Computed values

Compound & Symmetry & Theory & Result \\
\hline
Ba(ClO3)2·H2O & C2/c & r2SCAN+rVV10 & magnetization M 0.00 μB per atom \\
BaBS$_3$ & No. 1 & DFT-r2SCAN & rigidity modulus 12 GPa; elastic modulus (E) 32 GPa \\